{"formula": "monoclinic ScW2Mo8", "sg": "C2/m", "xc": "DFT (r2SCAN)", "elastic constant C46 [GPa]": -1.2}
{"formula": "triclinic Tb2Co(SO4)2(TeO3)2", "sg": "P-1", "xc": "r²SCAN+U", "elastic constant C45 [GPa]": 4.1, "elastic constant C46 [GPa]": -4.2, "elastic constant C56 [GPa]": 8.0}
{"formula": "monoclinic YCuTeS", "sg": "P2_1/c", "xc": "DFT (r2SCAN)", "elastic constant C11 [GPa]": 110, "elastic constant C12 [GPa]": 47.1, "elastic constant C13 [GPa]": 51.5, "elastic constant C22 [GPa]": 141, "elastic constant C23 [GPa]": 56.1, "elastic constant C33 [GPa]": 76.0}
{"formula": "monoclinic Ca3Al2N4", "sg": "C2/c", "xc": "DFT (r2SCAN)", "elastic constant C44 [GPa]": 93.2, "elastic constant C55 [GPa]": 83.0, "elastic constant C66 [GPa]": 83.1, "elastic constant C15 [GPa]": -22.1, "elastic constant C25 [GPa]": 22.2, "elastic constant C35 [GPa]": 14.7}
{"formula": "orthorhombic LaRhIrAl5", "sg": "Imm2", "xc": "DFT (r2SCAN)", "elastic constant C44 [GPa]": 43.7, "elastic constant C55 [GPa]": 42.3, "elastic constant C66 [GPa]": 68.8}
{"formula": "triclinic Mg3FeCr8O16", "sg": "P1", "xc": "r²SCAN+U", "elastic constant C11 [GPa]": 293, "elastic constant C12 [GPa]": 139, "elastic constant C13 [GPa]": 125, "elastic constant C22 [GPa]": 306, "elastic constant C23 [GPa]": 126, "elastic constant C33 [GPa]": 317}
{"formula": "rhombohedral BaCa6Mg", "sg": "R-3m", "xc": "DFT (r2SCAN)", "elastic constant C11 [GPa]": 34.0, "elastic constant C12 [GPa]": 9.3, "elastic constant C13 [GPa]": 5.4, "elastic constant C33 [GPa]": 34.3, "elastic constant C44 [GPa]": 3.7, "elastic constant C14 [GPa]": -5.1}
{"formula": "Cu2ZnSiSe4", "sg": "Pmn21", "xc": "DFT (r2SCAN)", "elastic constant C44 [GPa]": 27.0, "elastic constant C55 [GPa]": 26.4, "elastic constant C66 [GPa]": 29.4}
{"formula": "tetragonal InTe", "xc": "r²SCAN+rVV10", "elastic constant C11 [GPa]": 38.1, "elastic constant C12 [GPa]": 14.4, "elastic constant C13 [GPa]": 16.7, "elastic constant C33 [GPa]": 64.0, "elastic constant C44 [GPa]": 15.8, "elastic constant C66 [GPa]": 16.5}
{"formula": "orthorhombic LaTe2S", "sg": "Cmcm", "xc": "r²SCAN+rVV10", "elastic constant C44 [GPa]": 16.0, "elastic constant C55 [GPa]": 56.0, "elastic constant C66 [GPa]": 15.8}
{"formula": "monoclinic Ca5YSe6", "sg": "C2/m", "xc": "r²SCAN+rVV10", "elastic constant C46 [GPa]": 14.5}
{"formula": "orthorhombic Zr2Mn2Sn", "sg": "Cmmm", "xc": "DFT (r2SCAN)", "elastic constant C44 [GPa]": 42.5, "elastic constant C55 [GPa]": 54.3, "elastic constant C66 [GPa]": 61.9}
{"formula": "tetragonal LaAuZnAl2", "sg": "I-4m2", "xc": "DFT (r2SCAN)", "elastic constant C11 [GPa]": 151, "elastic constant C12 [GPa]": 38.5, "elastic constant C13 [GPa]": 69.1, "elastic constant C33 [GPa]": 140, "elastic constant C44 [GPa]": 40.6, "elastic constant C66 [GPa]": 36.6}
{"formula": "RbFeCr2O8", "sg": "Pnma", "xc": "r²SCAN+U", "elastic constant C44 [GPa]": 21.4, "elastic constant C55 [GPa]": 27.1, "elastic constant C66 [GPa]": 17.6}
{"formula": "monoclinic V2Pd6Au", "sg": "C2/m", "xc": "DFT (r2SCAN)", "elastic constant C44 [GPa]": 104, "elastic constant C55 [GPa]": 63.9, "elastic constant C66 [GPa]": 97.8, "elastic constant C15 [GPa]": 17.9, "elastic constant C25 [GPa]": 4.3, "elastic constant C35 [GPa]": -26.2}
{"formula": "monoclinic Cu3Zn7", "sg": "C2/m", "xc": "DFT (r2SCAN)", "elastic constant C44 [GPa]": 79.0, "elastic constant C55 [GPa]": 22.8, "elastic constant C66 [GPa]": 73.9, "elastic constant C15 [GPa]": 20.8, "elastic constant C25 [GPa]": 8.4, "elastic constant C35 [GPa]": -27.8}
{"formula": "tetragonal Ba2YCu2InO7", "sg": "P4/mmm", "xc": "DFT (r2SCAN)", "elastic constant C11 [GPa]": 235, "elastic constant C12 [GPa]": 99.0, "elastic constant C13 [GPa]": 61.5, "elastic constant C33 [GPa]": 159, "elastic constant C44 [GPa]": 50.5, "elastic constant C66 [GPa]": 78.9}
{"formula": "orthorhombic LaRu2CP", "sg": "Cmcm", "xc": "DFT (r2SCAN)", "elastic constant C44 [GPa]": 53.8, "elastic constant C55 [GPa]": 83.6, "elastic constant C66 [GPa]": 83.6}
{"formula": "La3Ge4Si2", "sg": "C2/m", "xc": "DFT (r2SCAN)", "remark": "elastically unstable", "elastic constant C44 [GPa]": 21.8, "elastic constant C55 [GPa]": 23.2, "elastic constant C66 [GPa]": 14.5, "elastic constant C15 [GPa]": -10.1, "elastic constant C25 [GPa]": -10.1, "elastic constant C35 [GPa]": 12.5}
{"formula": "AgCrHfS4", "sg": "Imma", "xc": "DFT (r2SCAN)", "elastic constant C44 [GPa]": 32.9, "elastic constant C55 [GPa]": 36.5, "elastic constant C66 [GPa]": 18.8}
{"formula": "CaRuAl11", "sg": "C2/m", "xc": "DFT (r2SCAN)", "elastic constant C44 [GPa]": 50.0, "elastic constant C55 [GPa]": 51.6, "elastic constant C66 [GPa]": 52.3, "elastic constant C15 [GPa]": -0.8, "elastic constant C25 [GPa]": -9.0, "elastic constant C35 [GPa]": 1.3}
{"formula": "tetragonal Ni6Zn2CN", "sg": "P4/mmm", "xc": "DFT (r2SCAN)", "elastic constant C11 [GPa]": 382, "elastic constant C12 [GPa]": 132, "elastic constant C13 [GPa]": 132, "elastic constant C33 [GPa]": 381, "elastic constant C44 [GPa]": 45.2, "elastic constant C66 [GPa]": 44.7}
{"formula": "Ti3TeO8", "sg": "P1", "xc": "DFT (r2SCAN)", "elastic constant C45 [GPa]": 5.7, "elastic constant C46 [GPa]": 2.5, "elastic constant C56 [GPa]": 6.0}
{"formula": "orthorhombic MgRhGe2", "sg": "Cmcm", "xc": "DFT (r2SCAN)", "elastic constant C11 [GPa]": 150, "elastic constant C12 [GPa]": 77.2, "elastic constant C13 [GPa]": 94.0, "elastic constant C22 [GPa]": 194, "elastic constant C23 [GPa]": 53.7, "elastic constant C33 [GPa]": 175}
{"formula": "monoclinic TiMnFe2Ir2Al2", "sg": "C2", "xc": "DFT (r2SCAN)", "elastic constant C11 [GPa]": 231, "elastic constant C12 [GPa]": 155, "elastic constant C13 [GPa]": 108, "elastic constant C22 [GPa]": 172, "elastic constant C23 [GPa]": 148, "elastic constant C33 [GPa]": 279}
{"formula": "orthorhombic Sr2Rh3", "sg": "Cmce", "xc": "DFT (r2SCAN)", "elastic constant C11 [GPa]": 119, "elastic constant C12 [GPa]": 58.1, "elastic constant C13 [GPa]": 80.5, "elastic constant C22 [GPa]": 94.6, "elastic constant C23 [GPa]": 50.9, "elastic constant C33 [GPa]": 117}
{"formula": "triclinic PdVF6", "sg": "P-1", "xc": "r²SCAN+U", "elastic constant C44 [GPa]": 35.8, "elastic constant C55 [GPa]": 44.5, "elastic constant C66 [GPa]": 28.6, "elastic constant C14 [GPa]": 16.1, "elastic constant C15 [GPa]": -12.0, "elastic constant C16 [GPa]": -0.7}
{"formula": "tetragonal CaPt4Au8", "sg": "I4/mmm", "xc": "DFT (r2SCAN)", "elastic constant C11 [GPa]": 195, "elastic constant C12 [GPa]": 72.2, "elastic constant C13 [GPa]": 105, "elastic constant C33 [GPa]": 173, "elastic constant C44 [GPa]": 46.2, "elastic constant C66 [GPa]": 9.1}
{"formula": "BaPd12Si6", "sg": "R-3m", "xc": "DFT (r2SCAN)", "elastic constant C11 [GPa]": 190, "elastic constant C12 [GPa]": 106, "elastic constant C13 [GPa]": 83.4, "elastic constant C33 [GPa]": 147, "elastic constant C44 [GPa]": 41.6, "elastic constant C14 [GPa]": -9.2}
{"formula": "cubic CrAsSe", "sg": "P2_13", "xc": "DFT (r2SCAN)", "elastic constant C11 [GPa]": 188, "elastic constant C12 [GPa]": 39.8, "elastic constant C44 [GPa]": 53.3}
{"formula": "rhombohedral BiSiSe3", "sg": "R-3", "xc": "r²SCAN+rVV10", "elastic constant C15 [GPa]": 4.9}
{"formula": "monoclinic Nb4Ru5Pt", "sg": "C2/m", "xc": "DFT (r2SCAN)", "elastic constant C11 [GPa]": 386, "elastic constant C12 [GPa]": 198, "elastic constant C13 [GPa]": 176, "elastic constant C22 [GPa]": 360, "elastic constant C23 [GPa]": 211, "elastic constant C33 [GPa]": 389}